formula  case  theory  remark  energy relative to the polar Pca21 phase [meV per formula unit]
ZrO2:Gd,Sc (antipolar Pbca, Gd = 3.12% of cations, Sc = 3.12% of cations, compensating V_O = 1.56% of O sites)  zero stress, one Zr30GdScO63 special quasirandom structure (SQS)  DFT-r2SCAN  not checked against measurements  -5.9
P42/nmc-phase ZrO2 with 3.12% Si cation substitution and uncompensated vacancies on 3.12% of the O sites  zero stress, one Zr31SiO62 special quasirandom structure (SQS)  HSE06 on r2SCAN+rVV10 geometries  the same calculation in r2SCAN+rVV10 missed its lab check  -7.6